First-principles data

Within DFT (PBEsol), ZrRuSb [F-43m] (compare: mixture) is found to have a volume V from the PBE functional revised for solids (PBEsol) of 20.53 Å^3/atom and a formation energy calculated with the PBEsol functional of -0.567 eV atom⁻¹.

Cs2NaAlP2 [Ibam] was studied in DFT (r2SCAN), where its optical permittivity ε_opt equals 5.65, its lowest optical phonon frequency at Γ equals 52 cm-1 and its maximum zone-center phonon frequency with LO-TO splitting equals 387 cm-1.

Within phonons at Γ and the response to a field (r²SCAN), Be3PdS4 [P42/mmc] (temperature: 300, bands: hse06, carriers: holes, doping: 19) is found to have a total (electronic + ionic) dielectric constant passed to AMSET of 8.4 and an effective phonon energy for polar optical scattering of 58 meV.

La2Ge [I4/mcm] was studied in DFT (PBE), where its net spin moment equals 0.34 μ_B/atom.

LaAg2Si2 [I4/mmm] was studied in DFT (r2SCAN), where its ω_max(Γ) without LO-TO splitting equals 419 cm-1, its minimum optical vibrational frequency equals 93 cm-1 and its frequency of La vibrating in phase with its periodic images equals 101 cm-1.

Within DFT (PBEsol), Na3Cu4S4 [P2/m] is found to have a volumetric mass density of 3.93 g/cm^3 and a total density of states (TDOS) at EF of 0.33 per eV per atom.

zinc-blende CdTe was studied in hybrid DFT (HSE06), where its calculated minimum direct energy gap equals 1.54 eV. Measurements on CdTe (F-43m) find a band gap of 1.44 eV (cubic, direct).

LiThCuP2 [P-3m1] was studied in DFT (r2SCAN), where its enthalpy of formation equals -1.05 eV atom⁻¹.

Within DFT (r2SCAN), In3SnPS3 [P3m1] is found to have a calculated Kane energy EP of the lowest direct interband transition of 2.70 eV.

Within DFT (r2SCAN), CeThN2Te [P4/nmm] is found to have a volumetric mass density of 8.21 g/cm^3, a decomposition energy (negative if stable) of 5 meV/atom and an atomization energy per atom of 6.29 eV atom⁻¹.

Within DFT (LDA), ZrNb2MoN4 [P-6m2] is found to have a volumetric mass density of 8.41 g/cm^3 and a total density of states (TDOS) at EF of 0.34 per eV per atom.

Lu3Pd3GeAs2 [P3m1] (no spin) was studied in DFT (r2SCAN), where its volumetric mass density equals 9.60 g/cm^3, its atomization energy per atom equals 4.92 eV atom⁻¹ and its total density of states (TDOS) at EF equals 0.266 per eV per atom.